First-principles data

We ran HSE06 with spin–orbit coupling on free carriers (electrons) in Ag$_{2}$Ga$_{2}$SeS$_{3}$ in C2 and found that its (S²σ/τ)_max at T = 300 K is 1.7 ×10¹⁰ W/(m K² s), its (S²σ/τ)_max at T = 600 K is 4.6 ×10¹⁰ W/(m K² s) and its (S²σ/τ)_max at T = 900 K is 8.2 ×10¹⁰ W/(m K² s).
When holes in Cs2Te3 in Cmc21 is calculated with HSE06 with spin–orbit coupling, the (S²σ/τ)_max at T = 300 K is 15 ×10¹⁰ W/(m K² s), the (S²σ/τ)_max at T = 600 K is 18 ×10¹⁰ W/(m K² s) and the (S²σ/τ)_max at T = 900 K is 18 ×10¹⁰ W/(m K² s).
When p-type carriers in Ag$_{5}$(AsO$_{4}$)F$_{2}$ in Amm2 is calculated with HSE06 with spin–orbit coupling, the (S²σ/τ)_max at T = 300 K is 16 ×10¹⁰ W/(m K² s), the (S²σ/τ)_max at T = 600 K is 30 ×10¹⁰ W/(m K² s) and the (S²σ/τ)_max at T = 900 K is 38 ×10¹⁰ W/(m K² s).
When free carriers (electrons) in yttrium aluminum oxide Y$_{4}$Al$_{4}$O$_{11}$ in Pm is calculated with HSE06 with spin–orbit coupling, the (S²σ/τ)_max at T = 300 K is 7.0 ×10¹⁰ W/(m K² s), the (S²σ/τ)_max at T = 600 K is 14 ×10¹⁰ W/(m K² s) and the (S²σ/τ)_max at T = 900 K is 19 ×10¹⁰ W/(m K² s).
We ran HSE06 with spin–orbit coupling on free carriers (electrons) in magnesium copper phosphide MgCuP in Pnma and found that its (S²σ/τ)_max at T = 300 K is 4.7 ×10¹⁰ W/(m K² s), its (S²σ/τ)_max at T = 600 K is 13 ×10¹⁰ W/(m K² s) and its (S²σ/τ)_max at T = 900 K is 26 ×10¹⁰ W/(m K² s).
We ran HSE06 with spin–orbit coupling on p-type carriers in BaBiO(AsO$_{4}$) in P$\bar{1}$ and found that its (S²σ/τ)_max at T = 300 K is 7.6 ×10¹⁰ W/(m K² s), its (S²σ/τ)_max at T = 600 K is 16 ×10¹⁰ W/(m K² s) and its (S²σ/τ)_max at T = 900 K is 20 ×10¹⁰ W/(m K² s).
When p-type carriers in chalcopyrite MgGeP$_{2}$ is calculated with HSE06 with spin–orbit coupling, the (S²σ/τ)_max at T = 300 K is 12 ×10¹⁰ W/(m K² s), the (S²σ/τ)_max at T = 600 K is 39 ×10¹⁰ W/(m K² s) and the (S²σ/τ)_max at T = 900 K is 63 ×10¹⁰ W/(m K² s).
We ran HSE06 with spin–orbit coupling on free carriers (electrons) in copper tantalum oxide CuTaO$_{3}$ in Pnma and found that its (S²σ/τ)_max at T = 300 K is 31 ×10¹⁰ W/(m K² s), its (S²σ/τ)_max at T = 600 K is 70 ×10¹⁰ W/(m K² s) and its (S²σ/τ)_max at T = 900 K is 100 ×10¹⁰ W/(m K² s).
We ran HSE06 with spin–orbit coupling on free carriers (electrons) in bismuth tantalum oxide Bi$_{3}$TaO$_{7}$ in C222$_{1}$ and found that its (S²σ/τ)_max at T = 300 K is 13 ×10¹⁰ W/(m K² s), its (S²σ/τ)_max at T = 600 K is 21 ×10¹⁰ W/(m K² s) and its (S²σ/τ)_max at T = 900 K is 25 ×10¹⁰ W/(m K² s).
When p-type carriers in wurtzite CdSe is calculated with r2SCAN with spin–orbit coupling (remark: The undoped crystal's own electrons and holes change the coefficient by 10 μV/K or more up to 10¹⁸ per cm³ at 900 K, and the second set's often at heavier doping and lower temperature too. Those values hang on the gap, and on giving electrons and holes the same relaxation time. r2SCAN usually makes a gap too narrow. HSE06 gives these bands a gap of 1.45 eV), the (S²σ/τ)_max at T = 300 K is 5.8 ×10¹⁰ W/(m K² s), the (S²σ/τ)_max at T = 600 K is 18 ×10¹⁰ W/(m K² s) and the (S²σ/τ)_max at T = 900 K is 38 ×10¹⁰ W/(m K² s).
When free carriers (electrons) in NaAl(CO$_{3}$)(OH)$_{2}$ in Imma is calculated with r2SCAN with spin–orbit coupling, the (S²σ/τ)_max at T = 300 K subject to abs(S) ≥ 100 μV/K is 3.2 ×10¹⁰ W/(m K² s) and the (S²σ/τ)_max at T = 600 K subject to abs(S) ≥ 100 μV/K is 14 ×10¹⁰ W/(m K² s).
When p-type carriers in Sr$_{2}$MgTeO$_{6}$ in C2/m is calculated with r2SCAN with spin–orbit coupling, the (S²σ/τ)_max at T = 300 K is 28 ×10¹⁰ W/(m K² s), the (S²σ/τ)_max at T = 600 K is 51 ×10¹⁰ W/(m K² s) and the (S²σ/τ)_max at T = 900 K is 60 ×10¹⁰ W/(m K² s).
We ran HSE06 with spin–orbit coupling on p-type carriers in Hf(AsO$_{4}$)F in C2/m (remark: The holes are so heavy that they may hop rather than move in bands, which the calculation assumes) and found that its (S²σ/τ)_max at T = 300 K is 15 ×10¹⁰ W/(m K² s), its (S²σ/τ)_max at T = 600 K is 18 ×10¹⁰ W/(m K² s) and its (S²σ/τ)_max at T = 900 K is 19 ×10¹⁰ W/(m K² s).
When p-type carriers in potassium lithium arsenide KLi$_{2}$As in Pmmn is calculated with HSE06 with spin–orbit coupling, the (S²σ/τ)_max at T = 300 K is 9.9 ×10¹⁰ W/(m K² s), the (S²σ/τ)_max at T = 600 K is 20 ×10¹⁰ W/(m K² s) and the (S²σ/τ)_max at T = 900 K is 29 ×10¹⁰ W/(m K² s).
When free carriers (electrons) in Y$_{4}$O$_{4}$S$_{3}$ in Amm2 is calculated with r2SCAN with spin–orbit coupling, the (S²σ/τ)_max at T = 300 K is 15 ×10¹⁰ W/(m K² s), the (S²σ/τ)_max at T = 600 K is 38 ×10¹⁰ W/(m K² s) and the (S²σ/τ)_max at T = 900 K is 62 ×10¹⁰ W/(m K² s).
When free carriers (electrons) in cervantite (SbO$_{2}$) is calculated with HSE06 with spin–orbit coupling, the (S²σ/τ)_max at T = 300 K is 7.1 ×10¹⁰ W/(m K² s), the (S²σ/τ)_max at T = 600 K is 16 ×10¹⁰ W/(m K² s) and the (S²σ/τ)_max at T = 900 K is 25 ×10¹⁰ W/(m K² s).
We ran r2SCAN with spin–orbit coupling on p-type carriers in SrCaMgAsP in Cmc2$_{1}$ and found that its (S²σ/τ)_max at T = 300 K is 5.3 ×10¹⁰ W/(m K² s), its (S²σ/τ)_max at T = 600 K is 17 ×10¹⁰ W/(m K² s) and its (S²σ/τ)_max at T = 900 K is 29 ×10¹⁰ W/(m K² s).
When electrons in AgCoS2 in R-3m is calculated with HSE06 with spin–orbit coupling, the (S²σ/τ)_max at T = 300 K is 19 ×10¹⁰ W/(m K² s), the (S²σ/τ)_max at T = 600 K is 71 ×10¹⁰ W/(m K² s) and the (S²σ/τ)_max at T = 900 K is 130 ×10¹⁰ W/(m K² s).
We ran r2SCAN with spin–orbit coupling on free carriers (electrons) in chalcopyrite ZnGeP$_{2}$ and found that its (S²σ/τ)_max at T = 300 K subject to abs(S) ≥ 100 μV/K is 13 ×10¹⁰ W/(m K² s).
We ran HSE06 with spin–orbit coupling on free carriers (electrons) in Sr$_{3}$Ga$_{3}$Ge$_{2}$TaO$_{14}$ in P321 and found that its (S²σ/τ)_max at T = 300 K is 2.8 ×10¹⁰ W/(m K² s), its (S²σ/τ)_max at T = 600 K is 7.5 ×10¹⁰ W/(m K² s) and its (S²σ/τ)_max at T = 900 K is 13 ×10¹⁰ W/(m K² s).
When p-type carriers in Ba$_{3}$SrY$_{2}$Sb$_{2}$O$_{12}$ in R3 is calculated with r2SCAN with spin–orbit coupling, the (S²σ/τ)_max at T = 300 K is 27 ×10¹⁰ W/(m K² s), the (S²σ/τ)_max at T = 600 K is 35 ×10¹⁰ W/(m K² s) and the (S²σ/τ)_max at T = 900 K is 39 ×10¹⁰ W/(m K² s).
When free carriers (electrons) in magnesium zinc tin oxide MgZnSnO$_{4}$ in Imma is calculated with HSE06 with spin–orbit coupling, the (S²σ/τ)_max at T = 300 K is 2.2 ×10¹⁰ W/(m K² s), the (S²σ/τ)_max at T = 600 K is 6.2 ×10¹⁰ W/(m K² s) and the (S²σ/τ)_max at T = 900 K is 11 ×10¹⁰ W/(m K² s).
When free carriers (electrons) in MgAl$_{2}$SiN$_{4}$ in I$\bar{4}$2m is calculated with r2SCAN with spin–orbit coupling, the (S²σ/τ)_max at T = 600 K subject to abs(S) ≥ 100 μV/K is 7.5 ×10¹⁰ W/(m K² s) and the (S²σ/τ)_max at T = 900 K subject to abs(S) ≥ 100 μV/K is 16 ×10¹⁰ W/(m K² s).
We ran r2SCAN with spin–orbit coupling on free carriers (electrons) in SrAgSF in P4/nmm and found that its (S²σ/τ)_max at T = 300 K is 2.5 ×10¹⁰ W/(m K² s), its (S²σ/τ)_max at T = 600 K is 6.7 ×10¹⁰ W/(m K² s) and its (S²σ/τ)_max at T = 900 K is 11 ×10¹⁰ W/(m K² s).
When p-type carriers in monoclinic GeP is calculated with r2SCAN with spin–orbit coupling (remark: The undoped crystal's own electrons and holes change the coefficient by 10 μV/K or more up to 10¹⁹ per cm³ at 900 K, and the second set's often at heavier doping and lower temperature too. Those values hang on the gap, and on giving electrons and holes the same relaxation time. r2SCAN usually makes a gap too narrow. HSE06 gives these bands a gap of 1.10 eV), the (S²σ/τ)_max at T = 300 K is 7.4 ×10¹⁰ W/(m K² s), the (S²σ/τ)_max at T = 600 K is 16 ×10¹⁰ W/(m K² s) and the (S²σ/τ)_max at T = 900 K is 24 ×10¹⁰ W/(m K² s).
We ran HSE06 with spin–orbit coupling on electrons in CaBiSbO6 in P-31c and found that its (S²σ/τ)_max at T = 300 K is 2.8 ×10¹⁰ W/(m K² s), its (S²σ/τ)_max at T = 600 K is 7.7 ×10¹⁰ W/(m K² s) and its (S²σ/τ)_max at T = 900 K is 14 ×10¹⁰ W/(m K² s).
We ran HSE06 with spin–orbit coupling on p-type carriers in GeB$_{4}$O$_{7}$ in Pmn2$_{1}$ and found that its (S²σ/τ)_max at T = 300 K subject to abs(S) ≥ 100 μV/K is 7.2 ×10¹⁰ W/(m K² s).
When free carriers (electrons) in perovskite LaScO$_{3}$ is calculated with r2SCAN with spin–orbit coupling, the (S²σ/τ)_max at T = 300 K is 5.2 ×10¹⁰ W/(m K² s), the (S²σ/τ)_max at T = 600 K is 18 ×10¹⁰ W/(m K² s) and the (S²σ/τ)_max at T = 900 K is 28 ×10¹⁰ W/(m K² s).
We ran HSE06 with spin–orbit coupling on free carriers (electrons) in enargite-type Cu$_{3}$SbS$_{4}$ and found that its (S²σ/τ)_max at T = 300 K is 8.9 ×10¹⁰ W/(m K² s), its (S²σ/τ)_max at T = 600 K is 20 ×10¹⁰ W/(m K² s) and its (S²σ/τ)_max at T = 900 K is 28 ×10¹⁰ W/(m K² s).
We ran HSE06 with spin–orbit coupling on holes in Ca2MgAs2 in Cmc21 and found that its (S²σ/τ)_max at T = 300 K is 5.4 ×10¹⁰ W/(m K² s), its (S²σ/τ)_max at T = 600 K is 16 ×10¹⁰ W/(m K² s) and its (S²σ/τ)_max at T = 900 K is 31 ×10¹⁰ W/(m K² s).
We ran r2SCAN with spin–orbit coupling on electrons in Sr6Mg7H26 in C2/m and found that its (S²σ/τ)_max at T = 300 K is 8.6 ×10¹⁰ W/(m K² s), its (S²σ/τ)_max at T = 600 K is 15 ×10¹⁰ W/(m K² s) and its (S²σ/τ)_max at T = 900 K is 20 ×10¹⁰ W/(m K² s).
We ran r2SCAN with spin–orbit coupling on free carriers (electrons) in bismuth magnesium telluride Bi$_{2}$MgTe$_{4}$ in R$\bar{3}$m (remark: The undoped crystal's own electrons and holes change the coefficient by 10 μV/K or more up to 10¹⁸ per cm³ at 300 K, up to 10¹⁹ at 600 K and up to 10¹⁹ at 900 K, and the second set's often at heavier doping and lower temperature too. Those values hang on the gap, and on giving electrons and holes the same relaxation time. r2SCAN usually makes a gap too narrow. HSE06 gives these bands a gap of 0.16 eV) and found that its (S²σ/τ)_max at T = 300 K subject to abs(S) ≥ 100 μV/K is 1.5 ×10¹⁰ W/(m K² s) and its (S²σ/τ)_max at T = 600 K subject to abs(S) ≥ 100 μV/K is 4.8 ×10¹⁰ W/(m K² s).